First-principles data

harmonic transition-state theory on r²SCAN+rVV10//rev-vdW-DF2 gives the reaction CH3CH(CH3)OH* → CH3C(CH3)OH* + H* on Ru(0001) precovered with 11.8 F per nm² (1.02 nm² cell) (remark: the same calculation in rev-vdW-DF2 missed its lab check on clean surfaces' barriers; the barrier may be too high, as the path starts above the reactants' lowest state; the barrier may be too low, as DFT didn't follow the whole path; may be too fast, as any rise to the separated fragments isn't counted) a decadic logarithm of the forward rate coefficient in s⁻¹ at 200 °C of 1.2, a decadic logarithm of the forward rate coefficient in s⁻¹ at 300 °C of 3.3 and a decadic logarithm of the forward rate coefficient in s⁻¹ at 400 °C of 4.7. harmonic transition-state theory on r²SCAN+rVV10//rev-vdW-DF2 predicts that CH3CCHC(ads) → CH2CCHC(ads) + H(ads) on the Ir(100) surface (remark: the same calculation in rev-vdW-DF2 missed its lab check on barriers) has a decadic logarithm of the forward rate coefficient in s⁻¹ at 200 °C of 6.6, a decadic logarithm of the forward rate coefficient in s⁻¹ at 300 °C of 7.7, a decadic logarithm of the forward rate coefficient in s⁻¹ at 400 °C of 8.4 and a log10 of the reverse rate coefficient in s⁻¹ per surface site at 300 °C, for unit coverages of the reacting species of 4.4. harmonic transition-state theory on r²SCAN+rVV10//rev-vdW-DF2 predicts that Cp(ads) + O(ads) → cyclo[CCHCHCHCH](ads) + OH(ads) on the Rh(100) surface (remark: the same calculation in rev-vdW-DF2 missed its lab check on barriers) has a log10 of the forward rate constant in s⁻¹ at 200 °C, per site at unit coverages of -1.0, a log10 of the forward rate constant in s⁻¹ at 300 °C, per site at unit coverages of 1.3, a log10 of the forward rate constant in s⁻¹ at 400 °C, per site at unit coverages of 2.9 and a log10 of the reverse rate coefficient in s⁻¹ per surface site at 300 °C, for unit coverages of the reacting species of 8.6.